Task: estimate the TPSS result for KBaHgBi [F-43m].
Answer: cell volume per atom 37 Å3/atom

Q: What does r²SCAN give for YAgSe2 [C2/m] (-3% biaxial strain in the (100) plane)?
A: The cell volume per atom is 25 Å3/atom.